monoclinic Ca8ZnAl2 (C2/m, no. 12) was studied in r2SCAN, where its EFG Vzz (Al) equals -1.39 ×10²¹ V/m², its EFG asymmetry parameter η at the Al site equals 0.65, its magnitude of e²qQ/h at the Al site equals 4.91 MHz and its highest ν_NQR(Al) equals 1.38 MHz. monoclinic Ca6Ag2AuN (P2_1/c, no. 14) was studied in r2SCAN, where its EFG Vzz (Ag) equals 3.35 ×10²¹ V/m², its EFG asymmetry parameter η at the Ag site equals 0.44, its EFG Vzz (N) equals 0.52 ×10²¹ V/m², its EFG asymmetry parameter η at the N site equals 0.66, its magnitude of e²qQ/h at the N site equals 0.257 MHz and its highest ν_NQR(N) equals 0.235 MHz.